Compound & System & Theory & Distance from the V atom to its nearest neighbour, N (charge -1) [Å] & Displacement of the V atom from the lattice site (charge -1) [Å] & Distance from the V atom to its nearest neighbour, N (charge -2) [Å] & Displacement of the V atom from the lattice site (charge -2) [Å] \\
\hline
anosovite-type Ta3N5 & vanadium at the Ta position, occupying 8f with 6 N neighbours at an average 2.09 Å & DD-RSH-CAM & 1.86 & 0.13 & 2.03 & 0.06 \\